Relaxed structures from a DFT study of the gas-phase protolysis TaBr5 + CH3CH(CH3)OH → Ta(CH3CH(CH3)O)Br4 + HBr

They can include metastable forms and fragments. Learned potentials proposed many of the starting structures.

A free molecule (4 Br, 3 C, 7 H, 1 O and 1 Ta atoms, singlet), relaxed in ωB97X-D3(BJ):
16
pbc="F F F"
Ta 0.738 1.964 1.044
Br 1.11 4.146 2.178
Br 2.523 0.922 2.316
Br 1.339 2.94 -1.101
Br -1.561 2.037 1.912
C 0.095 -2.001 0.223
H -0.541 -2.852 -0.065
H 1.075 -2.115 -0.267
H 0.242 -2.029 1.313
C -0.563 -0.697 -0.198
H -1.531 -0.575 0.321
C -0.755 -0.556 -1.7
H -1.416 -1.355 -2.069
H -1.211 0.415 -1.944
H 0.212 -0.631 -2.221
O 0.245 0.385 0.258

The reactants' complex (5 Br, 3 C, 8 H, 1 O and 1 Ta atoms, singlet), relaxed in ωB97X-D3(BJ):
18
pbc="F F F"
Ta 1.989 -0.405 1.374
Br 1.731 1.656 2.714
Br 1.82 -2.369 -0.138
Br 0.545 -1.597 3.022
Br 4.111 -1.033 2.301
Br 2.788 0.951 -0.53
C -1.669 -0.923 -0.876
H -2.515 -0.67 -0.215
H -2.053 -0.972 -1.906
H -1.28 -1.914 -0.602
C -0.575 0.126 -0.787
H 0.277 -0.165 -1.414
C -1.02 1.538 -1.119
H -0.184 2.241 -0.993
H -1.851 1.853 -0.468
H -1.364 1.585 -2.164
O -0.028 0.121 0.573
H -0.724 -0.022 1.229
